DFT results

At the rev-vdW-DF2 level, ScBi3Sb2S9 [P3m1, #156] shows a volume of 24.7 Å³/atom. According to AM05, CsNa2VSe4 [I-42m] has a formation energy per atom of -1.01 eV/atom. At the r²SCAN+SOC level, ZrVMoGa4 [I-4m2, #119] shows a volume of 15.7 Å³/atom. According to DFT-LDA, MoNbS4 [Amm2, #38] (remark: doubtful: it includes the strain energy of another functional's geometry) has a configurational energy (Pmmn ordering taken as zero) of 4.175 meV atom⁻¹. According to PET-OMAD-S (machine-learned potential), Cu3InSb2 [Cmcm, #63] (remark: without LO-TO splitting) has a highest Γ-point phonon frequency of 240 cm⁻¹. According to HSE, rock-salt TiC (uniaxial strain ∥ [110]: -0.5%) has a calculated band gap E_g of 0.00 eV. According to GGA-PBEsol, MnWP2 [P63/mmc, #194] has a volume of 13.2 Å³/atom. According to DFT-LDA, CsIBr [C2/m, #12] (C2/m atomic arrangement with 50% mixed pairs) (remark: doubtful: it includes the strain energy of another functional's geometry) has an energy relative to the Cm ordering with 100% unlike pairs of -65.95 meV atom⁻¹.